1. SrLaAsS (R3m), (11-20) face, 4.3 Å thick layer: N12-SX ionisation energy 4.0 eV
2. Hg3SSe2 (Cmc21), Cl dopant on a Se site, doped with 25% chlorine: AM05 calculated energy of the lowest unoccupied state relative to the highest occupied state 0.000 eV
3. Hf2Ti4SiGeO16 (Immm): HSE06 (remark: doubtful: it includes the strain energy of another functional's geometry) energy of mixing ΔE_mix (reference states: HfTi2GeO8 and HfTi2SiO8, both in space group Cmmm) 1.897 meV atom⁻¹
4. Ti3Nb3Ge2Si (P31m), neutral Ti vacancy, 27-atom cell: PBEsol density of states N(E) averaged over approximately EF ± 0.4 eV 0.495 states/eV per atom